Formula, Symmetry, Case, Functional, Result
InIrO4, P2/c, -, r²SCAN, length of lattice vector a 4.607 angstrom; unit-cell parameter b 5.752 angstrom; length of lattice vector c 5.322 angstrom; density ρ 8.748 g/cm3; mean NN distance 1.969 angstrom; β (conventional cell) 92.93 °
CaZnPH, P63mc, -, r²SCAN, length of lattice vector a 4.000 angstrom; length of lattice vector c 9.584 angstrom
Al4BaO7, Pmn21, "point defect Ga_Al (site 2 of 2), 12.5% Ga", r²SCAN, length of lattice vector a 12.88 angstrom; unit-cell parameter b 5.153 angstrom; length of lattice vector c 4.920 angstrom; mean distance between the dopant and its 4 nearest neighbours 1.850 angstrom; change in average atomic volume 0.920 %
ZnMg3O4, Cm, "point defect Na_Mg (site 1 of 3), 1 in 12", r²SCAN, length of lattice vector a 11.77 angstrom; unit-cell parameter b 3.282 angstrom; length of lattice vector c 5.688 angstrom; mean distance between the dopant and its 4 nearest neighbours 2.181 angstrom; change in average atomic volume 1.730 %
24R-carborundum, -, "point defect Pd_Si (site 6 of 8), 12.5% Pd", r²SCAN, length of lattice vector a 3.079 angstrom; length of lattice vector c 62.13 angstrom; mean distance between the dopant and its 4 nearest neighbours 2.077 angstrom; change in average atomic volume 2.841 %
GST-124 (GeSb2Te4), R3m, "point defect Ru_Ge, 1 in 4", r2SCAN+rVV10, length of lattice vector a 4.167 angstrom; mean distance between the dopant and its 3 nearest neighbours 2.720 angstrom; change in average atomic volume -2.844 %
Ti2CaO4, Cmcm, "point defect Zr_Ti, 1 in 12", r²SCAN, length of lattice vector a 3.088 angstrom; unit-cell parameter b 9.763 angstrom; length of lattice vector c 10.08 angstrom; mean distance between the dopant and its 6 nearest neighbours 2.115 angstrom; change in average atomic volume 1.651 %
MgGaAlSe2Te2, P1, "S substituting for Se (site 2 of 2), 25% S", HSE06, length of lattice vector a 5.942 angstrom; unit-cell parameter b 6.051 angstrom; length of lattice vector c 6.904 angstrom; mean distance between the dopant and its 3 nearest neighbours 2.362 angstrom; change in average atomic volume -1.468 %
diindium pentatelluride(I), -, "point defect Si_In (site 2 of 2), 12.5% Si", r2SCAN+D3(BJ), length of lattice vector a 4.384 angstrom; unit-cell parameter b 16.40 angstrom; length of lattice vector c 13.61 angstrom; mean distance between the dopant and its 4 nearest neighbours 2.569 angstrom; change in average atomic volume -0.874 %
Re2STe3, P-1, "Se substituting for S, 1 in 6", r2SCAN+D3(BJ), length of lattice vector a 6.907 angstrom; unit-cell parameter b 6.984 angstrom; length of lattice vector c 7.091 angstrom; mean distance between the dopant and its 3 nearest neighbours 2.469 angstrom; change in average atomic volume 0.489 %
Ti3HfGe2, Fmm2, -, r²SCAN, length of lattice vector a 5.281 angstrom; unit-cell parameter b 5.283 angstrom; length of lattice vector c 14.59 angstrom; density ρ 7.626 g/cm3; mean NN distance 2.687 angstrom; average distance from Hf to its 5 nearest neighbors 2.719 angstrom
Ga5Zn3, R-3m, -, r²SCAN, length of lattice vector a 6.216 angstrom; length of lattice vector c 11.94 angstrom
GaBPSb, Cm, "point defect Se_P (next to 1 B), 1 in 6", r²SCAN, length of lattice vector a 19.49 angstrom; unit-cell parameter b 3.796 angstrom; length of lattice vector c 6.675 angstrom; average distance from the dopant site to its nearest neighbor 2.117 angstrom; change in average atomic volume 1.686 %
BaCa3Ir, R-3m, "Cs substituting for Ba, 1 in 7", r²SCAN, length of lattice vector a 8.059 angstrom; length of lattice vector c 9.856 angstrom; mean distance between the dopant and its 12 nearest neighbours 4.057 angstrom; change in average atomic volume 0.693 %
molybdenum dinitride (MoN2), P-6m2, -, r²SCAN, length of lattice vector a 2.906 angstrom; length of lattice vector c 3.876 angstrom; density ρ 7.262 g/cm3; mean NN distance 1.624 angstrom; shortest interatomic distance 1.392 angstrom
CuNiZr4, I422, "point defect Ta_Zr, 1 in 16", r²SCAN, length of lattice vector a 6.556 angstrom; length of lattice vector c 5.140 angstrom; mean distance between the dopant and its 15 nearest neighbours 3.127 angstrom; change in average atomic volume -1.204 %